DFT results

We ran HSE06 hybrid DFT on Ta3NbO10 (Cm) and found that its theoretical smallest direct gap is 3.309 eV.
When tetragonal Ag5SrY4 (P4/mmm) is calculated with r2SCAN meta-GGA (remark: without LO-TO splitting), the top optical phonon is 152 cm-1.
When cubic Co4PtTi (F-43m) is calculated with DFT-LDA, the volume is 11.5 Å³/atom.
When tetragonal AlInNi2 (P4/mmm) is calculated with HSE06 hybrid DFT, the volume is 13.4 Å³/atom.
In the lab, unstrained VC0.5 (alloy, orthorhombic, Pbcn) shows a band gap of 0 eV (a metal, no gap). We ran GW (G0W0 from PBEsol) on trigonal CV2 (P-3m1) (+2.4% uniaxial strain along [0001]) and found that its theoretical band gap is 0.00 eV.
When cubic In2Ir (Fm-3m) is calculated with BLYP (remark: without LO-TO splitting), the top optical phonon is 129 cm-1.
We ran AM05 on hexagonal FeP2Ta6 (P-62m) and found that its volume is 15.3 Å³/atom.
We ran DFT-LDA on PbFCl-type FNdS and found that its largest spin moment on one atom is 3.230 μB.
We ran r2SCAN meta-GGA on monoclinic Bi3O16SbV4 (P2) (-1.6% biaxial strain in the (100) plane) and found that its lattice constant a is 5.078 Å, its lattice constant b is 11.81 Å, its lattice constant c is 5.213 Å, its density is 6.418 g/cm³, its mean distance to the nearest neighbour is 1.819 Å and its shortest distance from V to its first shell of neighbours is 1.671 Å.
When triclinic Ag3CuS8Si2Zn2 (P1) is calculated with r2SCAN meta-GGA, the theoretical band gap is 1.69 eV.
When Mg3Pb5S8 (R3m) is calculated with r2SCAN meta-GGA, the hole mass (harmonic mean over directions) is 1.392 m_e.
When triclinic C4H10Br2CuN10 (P-1) (at 8 GPa) is calculated with HSEsol, the theoretical band gap is 2.81 eV.
We ran DFT (PBEsol) on orthorhombic BiInPb (Pnma) and found that its volume is 29.1 Å³/atom.
When In3Sn (P63/mmc) is calculated with MACE-MPA-0 (machine-learned potential), the bulk modulus is 32 GPa.
When VCr2GaO6 (R3) is calculated with PBEsol+DMFT (remark: not the ground state), the largest lasting moment of a d shell in the paramagnet is 2.914 μB and the largest instantaneous moment of a d shell is 3.052 μB.
We ran r2SCAN+SOC on 2H-strontium nickelate (+2.4% biaxial strain in the (11-20) plane) (remark: doubtful) and found that its mean electron mass is 1.45 m_e.